Relaxed structures from a DFT study of In on Hf's site near the interface of amorphous HfO2 on amorphous In3GaZn2O8

They can include metastable forms and reference structures, such as a clean host or a free molecule. Learned potentials proposed many of the starting structures, and made any amorphous part.

A periodic cell (Ga10Hf40In30O160Zn20), relaxed in r2SCAN:
260
Lattice="11 0 0 0 11 0 0 0 26.6804" pbc="T T T"
O 4.301 5.732 0.303
In 1.711 9.256 0.275
O 5.07 10.984 0.471
Ga 0.807 4.088 0.732
O 3.47 8.257 0.694
O 10.454 5.372 0.852
In 9.598 1.833 0.956
Zn 5.056 1.855 1.076
O 0.405 7.752 1.091
O 6.981 5.284 1.396
Zn 6.881 7.373 1.406
O 8.831 7.337 1.521
O 7.389 9.672 1.459
In 9.582 9.375 1.797
O 0.53 2.61 1.868
O 0.665 10.202 1.876
O 1.911 5.046 1.971
In 4.84 9.506 1.96
In 1.817 0.964 2.054
In 3.646 6.489 2.11
In 8.858 5.266 2.327
Zn 7.213 0.389 2.375
O 3.54 2.159 2.385
Ga 0.724 6.457 2.408
O 9.213 0.394 2.467
O 6.399 2.246 2.504
Zn 5.92 4.1 2.457
O 9.104 3.197 2.747
O 5.378 7.599 2.726
O 3.102 10.408 2.905
Zn 3.01 3.786 3.308
O 2.107 7.349 3.276
O 4.583 5.006 3.449
O 5.749 10.682 3.549
O 10.489 5.896 3.646
In 1.507 9.253 3.706
Zn 4.234 0.871 3.799
O 10.239 9.063 3.881
Zn 7.724 2.458 3.978
In 10.947 3.408 3.983
O 0.67 1.278 4.214
O 7.864 5.602 4.232
In 9.926 0.112 4.517
In 5.764 6.566 4.653
In 9.233 7.361 4.714
O 1.827 3.909 4.801
O 7.975 0.688 4.933
O 7.272 8.082 4.874
In 6.623 9.925 5.338
O 3.468 1.374 5.445
O 3.825 6.897 5.63
O 7.011 3.107 5.692
O 9.75 3.647 5.662
O 1.843 9.325 5.75
Ga 8.061 4.662 5.877
In 1.505 1.24 6.201
In 2.577 5.266 6.204
O 4.726 9.716 6.346
O 6.309 5.527 6.389
O 10.658 0.066 6.524
Ga 3.344 8.456 6.469
O 9.911 7.94 6.598
Ga 4.222 0.434 6.837
In 7.601 1.433 6.942
Zn 5.469 3.615 6.879
Zn 0.323 9.197 6.969
O 7.429 10.358 7.233
O 5.531 1.57 7.423
O 3.787 4.239 7.507
O 8.815 5.323 7.483
O 0.984 5.525 7.478
In 10.544 3.977 7.681
O 2.72 0.357 7.893
O 0.807 2.257 7.958
Ga 9.201 7.038 7.992
O 9.015 2.324 8.137
Zn 6.359 6.106 8.189
O 2.807 8.097 8.196
In 10.283 0.606 8.563
O 6.3 4.141 8.843
O 7.576 7.546 8.808
Zn 1.525 6.714 8.945
O 0.448 9.758 8.897
In 6.971 9.645 9.099
Zn 2.14 1.944 9.345
Zn 5.342 1.246 9.38
O 10.499 7.044 9.371
In 2.602 9.815 9.43
In 4.288 4.508 9.546
O 8.987 10.041 9.736
O 4.882 10.297 9.727
O 7.194 1.181 9.774
In 7.946 3.331 9.794
O 9.997 4.234 9.835
O 5.227 6.543 9.836
O 3.984 2.457 9.884
Ga 10.385 8.832 10.215
O 2.645 5.648 10.268
O 10.382 1.148 10.573
O 1.73 8.125 10.725
O 2.346 0.405 10.775
Ga 9.775 5.863 10.834
In 6.974 7.059 11.015
In 3.723 7.32 11.144
O 1.634 2.916 11.197
O 7.963 5.235 11.242
In 8.447 0.509 11.28
O 9.139 7.623 11.319
O 6.723 9.148 11.262
In 10.576 3.005 11.579
Ga 5.198 10.149 11.655
Zn 0.736 0.341 11.787
O 8.463 2.638 11.827
In 3.585 1.92 11.894
O 10.818 9.601 12.031
O 4.049 4.046 12.134
In 2.028 4.771 12.094
O 10.849 5.169 12.24
O 3.702 9.191 12.208
O 5.496 0.929 12.319
O 5.38 6.74 12.564
In 1.312 8.267 12.8
Zn 7.974 4.173 12.936
In 9.143 8.671 13.108
O 10.876 1.549 13.231
O 2.578 6.57 13.244
O 8.298 10.689 13.215
Ga 4.98 5.088 13.279
O 2.737 1.001 13.604
O 6.338 4.026 13.906
O 10.695 7.361 13.89
O 5.499 9.944 13.879
O 1.33 3.872 13.952
O 7.7 7.602 14.04
Zn 5.865 8.052 13.959
Zn 3.49 10.188 14.117
Hf 6.433 0.617 14.246
Zn 9.754 0.501 14.435
O 9.138 4.461 14.457
Hf 10.949 5.402 14.466
Hf 1.361 1.956 14.634
O 2.109 8.794 14.712
O 4.283 5.326 15.03
O 5.143 1.953 15.235
Hf 3.084 7.008 15.311
O 8.182 1.057 15.351
O 0.438 0.164 15.468
Zn 8.341 6.791 15.577
O 4.849 8.002 15.65
Hf 5.643 3.93 15.852
O 1.477 5.924 15.867
O 10.888 3.447 16.061
O 3.224 10.614 16.16
O 2.501 2.234 16.276
O 9.959 5.986 16.315
O 6.112 10.863 16.252
O 7.03 5.405 16.384
Hf 8.889 3.986 16.529
Hf 1.396 9.781 16.612
O 7.193 2.902 16.714
Hf 4.331 1.059 16.921
O 7.62 7.991 17.017
Hf 5.793 8.977 17.142
Hf 7.748 0.963 17.324
O 2.477 7.882 17.281
O 10.799 8.409 17.31
O 0.293 4.012 17.37
O 4.431 3.579 17.458
Hf 0.663 6.561 17.64
O 9.438 10.767 17.633
Hf 2.287 3.325 17.912
O 9.338 2.23 18.049
O 8.647 4.781 18.286
Hf 7.039 6.133 18.348
Hf 9.02 8.881 18.33
O 5.943 1.284 18.396
O 5.315 7.457 18.41
O 4.484 9.988 18.437
O 1.351 10.723 18.41
O 7.226 10.025 18.555
O 3.441 1.812 18.698
O 2.098 5.198 18.68
Hf 10.568 0.627 19.134
O 0.993 2.206 19.091
O 6.002 4.87 19.319
Hf 10.092 3.7 19.425
O 10.696 5.844 19.414
Hf 3.578 8.204 19.362
Hf 5.292 3.034 19.487
O 8.356 7.248 19.477
O 1.458 7.75 19.69
O 10.041 9.553 19.93
Hf 5.904 10.718 20.045
Hf 2.52 0.713 20.141
O 6.888 2.521 20.511
O 9.851 1.956 20.584
Hf 1.512 5.801 20.614
O 3.6 6.593 20.585
O 8.765 4.48 20.72
O 2.7 9.731 20.703
O 4.541 1.066 20.771
O 5.043 9.055 20.855
O 0.632 0.218 20.961
O 0.481 4.01 21.03
O 4.262 3.712 21.101
Hf 9.28 6.35 21.131
Hf 0.681 9.107 21.175
O 7.314 10.68 21.398
O 2.282 1.954 21.744
O 0.08 6.997 21.811
Hf 7.516 3.544 22.041
Hf 0.278 2.152 22.091
O 8.036 7.616 22.074
Hf 4.377 5.528 22.195
O 6.39 5.236 22.351
O 2.248 5.673 22.499
Hf 3.893 9.143 22.596
Hf 4.154 2.173 22.666
Hf 8.206 9.534 22.659
O 1.954 8.575 22.783
O 10.228 9.407 22.754
O 8.824 5.345 23.04
O 4.153 0.047 23.102
O 6.199 2.379 23.22
O 8.968 2.596 23.216
O 4.797 7.373 23.218
O 4.032 4.084 23.592
O 0.591 0.688 23.699
O 0.465 3.27 23.79
Hf 7.237 6.604 23.802
Hf 1.347 6.886 23.828
O 7.254 8.663 24.232
O 8.63 10.923 24.206
Hf 9.745 4.206 24.527
Hf 7.541 1.683 24.643
O 3.235 1.873 24.563
Hf 10.508 10.248 24.689
O 3.76 9.191 24.818
O 6.129 0.198 24.878
O 10.916 5.919 24.858
O 5.74 5.797 24.982
O 2.794 6.311 25.012
O 0.586 8.507 25.213
Hf 4.114 0.12 25.255
Hf 1.171 1.887 25.271
O 8.008 3.531 25.377
O 8.397 6.273 25.445
Hf 3.848 4.297 25.581
Hf 4.474 7.379 25.608
Hf 7.259 9.909 26.08
O 10.833 0.557 26.177
O 10.568 3.102 26.15
O 9.268 9.154 26.181
O 5.277 3.138 26.337
O 2.135 3.53 26.253
Zn 6.743 4.659 26.284
Hf 10.01 7.116 26.341
O 2.368 0.304 26.456
O 6.055 8.272 26.516
O 7.936 0.978 26.576

A periodic cell (Ga20Hf79In61O320Zn40, charge +1), relaxed in HSE06:
520
Lattice="11 11 0 -11 11 0 0 0 26.6804" pbc="T T T"
O 4.341 5.786 0.325
In 1.719 9.243 0.265
O 4.328 16.778 0.321
In 1.717 20.239 0.269
O -5.947 11.026 0.53
O 5.048 11.032 0.534
O -7.522 8.284 0.717
O 3.482 8.292 0.717
Ga 0.829 4.076 0.761
Ga 0.831 15.075 0.751
O -0.495 5.393 0.915
O -0.493 16.392 0.909
In -1.358 1.817 0.962
In -1.357 12.823 0.951
O 0.412 7.782 1.113
Zn -5.932 12.884 1.109
Zn 5.069 12.89 1.113
O 0.409 18.779 1.116
O -3.968 5.308 1.427
Zn -4.097 7.395 1.423
Zn 6.901 7.396 1.42
O -3.966 16.31 1.422
O -3.57 9.676 1.471
O 7.43 9.675 1.468
O -2.144 7.359 1.562
O -2.144 18.356 1.554
In -1.391 9.403 1.791
In -1.391 20.395 1.794
O 0.603 2.586 1.917
O 0.696 10.216 1.893
In -9.098 11.939 1.933
In 1.903 11.945 1.923
O 0.598 13.587 1.906
O 0.695 21.211 1.9
O 1.939 5.07 1.968
In -6.15 9.519 1.961
In 4.849 9.524 1.962
O 1.937 16.064 1.969
In 3.66 6.532 2.105
In 3.658 17.525 2.106
Zn -3.786 11.415 2.311
Zn 7.213 11.411 2.313
In -2.103 16.278 2.349
In -2.102 5.273 2.353
Ga 0.733 6.464 2.404
O -7.44 13.151 2.436
O 3.559 13.155 2.437
Zn -5.066 15.136 2.432
Ga 0.733 17.46 2.403
O -1.766 11.417 2.479
O 9.232 11.409 2.487
O -4.553 13.29 2.511
O 6.451 13.288 2.514
Zn 5.941 15.135 2.45
O -1.823 3.212 2.775
O -5.624 7.627 2.756
O 5.38 7.631 2.757
O -1.823 14.219 2.775
O -7.892 10.407 2.922
O 3.106 10.414 2.921
Zn 3.023 3.821 3.267
O 2.117 7.368 3.265
Zn 3.021 14.82 3.275
O 2.116 18.363 3.265
O 4.605 5.042 3.439
O 4.604 16.04 3.444
O -5.24 10.707 3.552
O 5.759 10.709 3.556
O -0.512 5.988 3.655
In 1.52 9.259 3.692
O -0.511 16.979 3.655
In 1.521 20.253 3.696
O -0.754 9.108 3.882
Zn -6.8 11.844 3.85
Zn 4.196 11.846 3.853
O -0.756 20.097 3.887
In 0.003 3.342 4.008
Zn 7.77 13.446 3.974
Zn -3.234 13.451 3.966
In -0.002 14.359 4.006
O -3.111 5.63 4.24
O -3.106 16.634 4.243
O 0.648 1.275 4.319
O 0.647 12.292 4.316
In -1.07 11.126 4.521
In 9.926 11.113 4.529
In -5.247 6.585 4.662
In 5.755 6.584 4.663
In -1.78 7.398 4.665
In -1.779 18.391 4.679
O 1.846 3.993 4.752
O 1.844 14.996 4.761
O -3.738 8.101 4.865
O 7.262 8.101 4.88
O -3.006 11.681 4.933
O 7.994 11.679 4.946
In -4.385 9.938 5.323
In 6.608 9.939 5.33
O -7.55 12.31 5.511
O 3.445 12.316 5.512
O -1.204 3.675 5.642
O -1.202 14.68 5.65
O 3.814 6.909 5.675
O -9.171 9.307 5.745
O 1.822 9.306 5.743
O -3.935 14.098 5.683
O 7.06 14.103 5.685
O 3.812 17.911 5.673
Ga -2.914 4.661 5.853
Ga -2.913 15.659 5.855
In 2.593 5.256 6.214
In 2.589 16.264 6.22
O -6.274 9.706 6.328
O 4.714 9.713 6.329
In -9.489 12.09 6.262
In 1.504 12.112 6.261
O -4.688 5.526 6.356
O -4.691 16.512 6.35
O -1.118 7.917 6.549
Ga -7.667 8.471 6.516
Ga 3.326 8.47 6.513
O -0.379 11.031 6.535
O 10.626 11.007 6.537
O -1.106 18.902 6.561
Ga -6.756 11.402 6.913
Ga 4.236 11.41 6.917
In -3.379 12.421 6.937
In 7.61 12.428 6.948
Zn -5.498 14.591 6.87
Zn 5.503 14.606 6.876
Zn 0.288 9.172 6.971
Zn 0.305 20.152 6.987
O -3.567 10.36 7.2
O 7.414 10.365 7.212
O -5.439 12.565 7.397
O 5.552 12.577 7.398
O 3.827 4.253 7.489
O -2.194 5.299 7.454
O 1.016 5.487 7.484
O 3.83 15.271 7.494
O -2.199 16.299 7.463
O 1.01 16.497 7.49
In -0.435 3.953 7.662
In -0.438 14.963 7.67
O 0.833 2.224 7.922
Ga -1.862 7.032 7.935
O -8.268 11.272 7.926
O 2.72 11.293 7.927
O 0.825 13.233 7.936
Ga -1.85 18.027 7.955
O -1.938 2.296 8.076
O -1.94 13.295 8.082
Zn -4.645 6.066 8.172
O 2.801 8.108 8.246
Zn -4.627 17.038 8.17
O 2.802 19.106 8.246
In -0.701 11.584 8.587
In 10.288 11.562 8.572
O 7.535 7.544 8.745
O -3.467 7.561 8.747
O -4.676 15.064 8.808
O 6.328 15.092 8.815
O 0.47 9.775 8.859
O 0.469 20.75 8.875
Zn 1.468 6.711 8.964
Zn 1.474 17.709 8.978
In -3.963 9.675 9.09
In 7.021 9.656 9.093
O -0.595 7 9.272
O -0.59 18.003 9.308
Zn -5.585 12.316 9.405
Zn 5.415 12.322 9.406
Zn -8.875 12.91 9.356
Zn 2.126 12.924 9.364
In 4.292 4.459 9.531
In -8.381 9.767 9.546
In 2.606 9.783 9.527
In 4.305 15.476 9.539
O -5.966 10.38 9.601
O 4.997 10.392 9.583
O -1.955 10.036 9.747
O 9.025 10.023 9.745
O -3.718 12.201 9.732
O 7.278 12.241 9.74
In -2.997 14.328 9.745
In -2.992 3.347 9.751
O -0.979 4.216 9.787
O -5.74 6.441 9.834
O 5.266 6.403 9.825
O -0.99 15.219 9.795
O -7.017 13.448 9.892
O 3.979 13.461 9.876
O 2.654 5.658 10.249
Ga -0.501 8.788 10.238
O 2.658 16.646 10.246
Ga -0.503 19.786 10.259
O -0.583 1.174 10.526
O -0.595 12.192 10.563
O 1.288 8.046 10.691
O -8.688 11.435 10.747
O 1.347 19.033 10.719
Ga -1.208 5.88 10.763
O 2.317 11.436 10.772
Ga -1.216 16.88 10.798
In 7.001 7.041 10.971
In -4.006 7.062 10.979
In 3.791 7.163 11.136
O 1.643 2.958 11.179
O -3.002 5.271 11.173
O -4.286 9.111 11.212
O 6.621 9.056 11.155
O 1.63 13.932 11.191
O -3.02 16.241 11.163
In 3.761 18.179 11.157
O -1.823 7.649 11.298
In -2.503 11.54 11.267
In 8.515 11.568 11.259
O -1.858 18.633 11.33
O 3.554 9.125 11.538
Ga 5.144 10.122 11.536
In -0.396 3.009 11.573
O -7.388 9.153 11.556
Ga -5.806 10.138 11.565
In -0.422 14.044 11.592
O -2.495 2.699 11.77
Zn 0.734 11.412 11.847
O -2.526 13.666 11.763
Zn -10.247 11.351 11.851
In -7.448 12.916 11.92
In 3.569 12.933 11.904
O 4.033 4.064 12.117
In 2.022 4.778 12.101
O -0.201 9.714 12.131
O 4.056 15.066 12.105
In 2.031 15.767 12.094
O -0.213 20.652 12.091
O -0.133 5.215 12.16
O 5.406 11.881 12.234
O -0.125 16.191 12.169
O -5.542 11.914 12.251
O 5.418 6.722 12.554
O -5.577 6.753 12.553
In 1.312 8.319 12.751
In 1.274 19.249 12.798
Zn -2.98 4.199 12.909
Zn -3.072 15.169 12.872
O 8.059 10.69 13.039
O -0.178 1.496 13.149
In -1.877 8.719 13.062
O -2.785 10.706 13.143
O 2.646 17.584 13.134
In -1.876 19.762 13.087
O 2.594 6.616 13.15
Ga 4.958 5.084 13.29
O -0.2 12.608 13.253
Ga 4.974 16.102 13.279
O -8.384 12.003 13.553
O 2.64 12.039 13.59
O -5.743 9.91 13.695
O 5.191 9.85 13.651
O -0.297 7.468 13.841
O 6.376 15.089 13.842
O -0.322 18.387 13.849
O 1.289 14.886 13.917
O -4.67 15.043 13.884
O 1.238 3.928 13.952
Zn 5.85 8.04 13.977
Zn -5.124 8.082 13.975
O -3.274 7.731 14.112
O 7.71 7.797 14.137
Hf 6.36 11.413 14.205
Hf -4.656 11.537 14.25
Zn 3.392 10.341 14.328
Zn -7.623 10.353 14.284
O -1.846 15.525 14.307
O -1.823 4.595 14.415
Hf -0.041 5.56 14.361
Zn -1.287 11.494 14.44
Hf -0.058 16.451 14.43
O 2.157 8.82 14.632
O 2.227 19.768 14.612
Hf 1.182 2.021 14.678
Zn 9.776 11.731 14.683
Hf 1.276 12.999 14.681
O 4.244 5.336 15.002
O 4.307 16.301 15.013
O -5.898 12.936 15.148
O 5.22 12.915 15.142
Hf 3.082 7.049 15.326
O -2.898 11.899 15.344
Hf 3.129 18.008 15.313
O -10.509 10.956 15.386
O 8.061 11.497 15.396
O 0.404 11.152 15.457
O -0.57 2.444 15.642
Zn -2.731 6.699 15.583
Zn -2.674 17.829 15.608
O -6.115 7.999 15.665
O 4.859 7.99 15.666
O 1.472 5.926 15.802
Hf -5.364 14.938 15.848
Hf 5.787 14.902 15.804
O 1.497 16.919 15.79
O -0.145 14.42 16.11
O -0.999 5.952 16.24
O 5.849 10.727 16.154
O -5.014 10.798 16.192
O 2.509 13.296 16.237
O -0.995 17.052 16.245
O -7.83 10.659 16.263
O 3.091 10.686 16.266
O -8.583 13.289 16.259
In -2.198 15.026 16.315
Hf -1.733 3.868 16.439
O -4.093 5.468 16.402
O 7.467 13.847 16.427
O -4.11 16.481 16.372
Hf -9.627 9.761 16.68
Hf 1.318 9.758 16.683
O -3.849 13.838 16.665
Hf 4.359 12.124 16.86
Hf -6.703 12.163 16.898
O -3.362 7.95 17.067
O 7.63 7.952 17.095
O 2.433 7.882 17.227
Hf -5.189 8.938 17.197
Hf 5.802 8.931 17.198
O 2.447 18.843 17.22
Hf -3.25 11.951 17.335
Hf 7.808 11.959 17.326
O 0.335 14.985 17.348
O -0.22 8.309 17.36
O 4.545 14.434 17.381
O -6.57 14.477 17.401
O -0.204 19.366 17.381
O 0.171 4.135 17.58
Hf 0.636 6.419 17.628
O -1.539 10.69 17.622
Hf 0.654 17.503 17.575
O 9.471 10.724 17.686
Hf 2.083 3.337 17.908
Hf 2.277 14.298 17.918
O -1.725 2.126 18.224
O -2.342 4.697 18.207
O -1.733 13.057 18.231
O -2.357 15.707 18.225
Hf -1.968 8.837 18.346
O 5.977 12.286 18.314
Hf -3.906 6.036 18.358
O -5.687 7.411 18.436
O 5.292 7.404 18.435
O -5.11 12.256 18.37
Hf -3.932 17.051 18.359
Hf -1.965 19.851 18.367
O -6.507 9.913 18.509
O 4.5 9.928 18.508
O -3.782 10.041 18.541
O 7.22 10.037 18.52
O -9.701 10.709 18.47
O 1.302 10.672 18.46
O 2.173 5.232 18.706
O -7.643 12.85 18.7
O 3.444 12.796 18.69
O 2.124 16.171 18.667
O 0.921 2.182 19.139
O 0.979 13.168 19.085
Hf -0.49 0.612 19.225
Hf -0.49 11.59 19.191
O -5.033 15.817 19.306
O 5.995 15.8 19.311
Hf -0.913 3.717 19.426
Hf -7.361 8.17 19.423
Hf 3.621 8.179 19.418
Hf -0.957 14.676 19.36
O -0.288 16.84 19.4
O -0.306 5.91 19.501
O -2.648 7.216 19.509
Hf -5.768 14.006 19.47
Hf 5.296 13.983 19.482
O -2.645 18.205 19.506
O 1.522 18.745 19.736
O 1.519 7.764 19.763
O -0.968 9.533 19.978
Hf -5.115 10.711 20.039
Hf 5.907 10.696 20.04
O -0.978 20.515 20.004
Hf -8.508 11.7 20.133
Hf 2.508 11.694 20.123
O 6.872 13.448 20.531
O -4.174 13.464 20.516
Hf 1.536 5.816 20.632
Hf 1.527 16.787 20.595
O 3.63 17.532 20.614
O -1.158 1.981 20.691
O -2.281 4.523 20.712
O 3.635 6.585 20.661
O -1.143 12.968 20.654
O -2.258 15.476 20.699
O -8.289 9.736 20.757
O 2.721 9.744 20.759
O -6.489 12.048 20.761
O 4.547 12.043 20.756
O -5.955 9.027 20.9
O 5.06 9.038 20.898
O 0.485 4.033 21.047
O -10.371 11.211 21.01
O 0.64 11.22 20.989
O 0.473 15.014 21.007
Hf -1.69 6.357 21.138
O 4.31 14.685 21.139
Hf -1.689 17.324 21.116
Hf 0.703 9.106 21.198
O -6.71 14.701 21.154
Hf 0.706 20.089 21.188
O -3.707 10.636 21.406
O 7.329 10.618 21.386
O 2.312 12.948 21.73
O -8.705 12.952 21.749
O 0.107 17.983 21.822
O 0.112 7.008 21.879
Hf -3.473 3.515 22.018
Hf -3.495 14.505 22.003
Hf 0.308 2.179 22.093
O -2.944 7.611 22.113
Hf 0.318 13.183 22.058
O -2.921 18.595 22.101
Hf 4.392 5.508 22.238
Hf 4.391 16.5 22.219
O -4.59 5.217 22.388
O -4.587 16.221 22.376
O 2.264 5.658 22.533
O 2.255 16.642 22.505
Hf -7.106 9.152 22.617
Hf 3.903 9.152 22.616
Hf -2.794 9.527 22.677
Hf 8.234 9.512 22.666
Hf -6.842 13.162 22.672
Hf 4.174 13.157 22.667
O 1.966 8.584 22.828
O -0.775 9.418 22.788
O 1.963 19.56 22.819
O -0.752 20.396 22.801
O -2.146 16.333 23.047
O -2.148 5.34 23.069
O -6.804 11.048 23.135
O 4.208 11.048 23.133
O -2.07 2.616 23.28
O -6.216 7.374 23.256
O 4.8 7.385 23.27
O -4.797 13.373 23.256
O 6.215 13.372 23.259
O -2.087 13.608 23.265
O 4.042 4.064 23.643
O 4.043 15.061 23.628
O 0.599 0.695 23.725
O 0.602 11.692 23.711
O 0.438 3.271 23.831
Hf -3.728 6.583 23.804
Hf 1.356 6.882 23.825
O 0.433 14.267 23.807
Hf -3.721 17.582 23.796
Hf 1.363 17.858 23.811
O 8.632 10.907 24.241
O -3.722 8.644 24.271
O 7.297 8.64 24.258
O -2.378 10.91 24.25
Hf -1.278 15.22 24.547
Hf -1.273 4.228 24.567
O -7.778 12.842 24.582
O 3.228 12.845 24.574
Hf -0.476 10.262 24.684
Hf -3.453 12.701 24.664
Hf 7.556 12.697 24.67
Hf -0.471 21.254 24.692
O -7.243 9.208 24.848
O 3.761 9.213 24.849
O -0.059 5.926 24.906
O -4.858 11.201 24.94
O 6.149 11.198 24.942
O -0.059 16.918 24.89
O -5.236 5.815 25.006
O 5.769 5.815 24.999
O 2.818 6.321 25.043
O 2.817 17.31 25.029
O 0.596 8.521 25.238
Hf 1.173 12.914 25.247
O 0.601 19.509 25.241
Hf 1.174 1.912 25.265
Hf -6.866 11.126 25.275
Hf 4.139 11.13 25.276
O -2.966 3.512 25.47
O -2.567 6.239 25.473
O -2.967 14.513 25.461
O -2.559 17.235 25.459
Hf 3.846 4.346 25.611
Hf -6.504 7.397 25.596
Hf 4.502 7.401 25.592
Hf 3.851 15.338 25.6
Hf -3.698 9.903 26.08
Hf 7.311 9.898 26.075
O -0.14 0.575 26.197
O -0.408 3.123 26.215
O -1.695 9.158 26.215
O -0.143 11.582 26.185
O -0.407 14.127 26.198
O -1.69 20.154 26.213
O 2.159 3.524 26.286
Zn -4.24 4.683 26.307
O 2.159 14.525 26.273
Zn -4.238 15.685 26.302
Hf -0.968 7.121 26.365
O -5.736 14.205 26.42
O 5.266 14.198 26.411
Hf -0.96 18.115 26.356
O -8.615 11.293 26.511
O 2.383 11.298 26.503
O -4.952 8.311 26.56
O 6.057 8.312 26.551
O -3.038 11.972 26.62
O 7.97 11.965 26.62
